r2SCAN with HSE06 band edges gives rhodium substituting for gallium (Rh_Ga) in 3C-GaP (remark: less sure for a partly filled d or f shell; a charge may not be stable) an ε(+/2+) − Ev of 0.07 eV and an Ec − ε(+/2+) of 2.19 eV.

binary-encounter-Bethe (BEB) theory on Hartree-Fock orbitals with an ωB97M-V threshold predicts that gaseous In(SH)2 (name: bis(sulfanyl)indium) (remark: this method missed its lab check) has a maximum total electron ionization cross section σ_max of 12.2 Å².